compound & space group & functional & remark & result \\
\hline
SrBiO2Br & No. 63 & r2SCAN with spin–orbit coupling & - & valence-band spin splitting Δv 0.00 meV; k-linear spin-splitting coefficient of the valence band 0.00 eV Å; conduction band spin-splitting energy 0.00 meV; SOC-induced spin-splitting parameter α (conduction band) 0.00 eV Å \\
cobalt iron nitride (CoFeN2) & No. 160 & r2SCAN & - & worst-axis resistivity scaling figure of merit ρ0 × λ 18.9 ×10⁻¹⁶ Ω m² \\
Ba4LaS5 & I4/m & r2SCAN+rVV10 & - & stiffness matrix element C11 111 GPa; stiffness matrix element C12 30.3 GPa; stiffness matrix element C13 17.8 GPa; stiffness matrix element C33 124 GPa; stiffness matrix element C44 19.4 GPa; stiffness matrix element C66 32.1 GPa \\
lanthanum silicide (La5Si3) & No. 140 & r2SCAN & - & net magnetic moment μ 0.00 μB/atom \\
Ca7Bi3N2 & I4/mmm & r2SCAN+rVV10 & - & principal component of the electric field gradient at the nitrogen site 0.80 ×10²¹ V/m²; nitrogen electric field gradient (EFG) asymmetry parameter 0.00; magnitude of the N quadrupole coupling constant 0.398 MHz; position of the highest-frequency peak in the nitrogen NQR spectrum 0.298 MHz \\
La6PtAs2Se3 & No. 12 & r2SCAN+rVV10 & - & partial DOS of La 5d states at EF per eV and La atom 0.80; partial DOS of La 4f states at EF per eV and La atom 0.091; partial DOS of Pt 5d states at EF per eV and Pt atom 0.093; partial DOS of As 4s states at EF per eV and As atom 0.001; partial DOS of As 4p states at EF per eV and As atom 0.076; partial DOS of Se 4p states at EF per eV and Se atom 0.066 \\
Ti-Zn-Ga compound TiZnGa & No. 187 & r2SCAN & metallic, and in good metals electrons carry most of the heat & electronic thermal conductivity from the Wiedemann–Franz law at 300 K 22 W m⁻¹ K⁻¹; K/μ 1.42; P-wave velocity VP 5.98 km s⁻¹; S-wave velocity VS 3.60 km s⁻¹; mean sound velocity vm 3.98 km s⁻¹; Debye temperature (ΘD) 480 K; κ_min 1.2 W m⁻¹ K⁻¹ \\
Ta3Mo2Pt & P4/mmm & r2SCAN & - & nearest-neighbour Ta–Mo distance 2.73 angstrom; nearest-neighbour Ta–Pt distance 2.82 angstrom \\